Calculations on GaGeLa2Si2 (P-6m2, #187) with HSE06 (remark: doubtful: it includes the strain energy of another functional's geometry) yield a ΔE_f of -0.72 eV/atom.
With HSE06, we obtain for beta-Ge3N4 (P63/m) (at 10 GPa) an average volume per atom of 11.7 A^3/atom.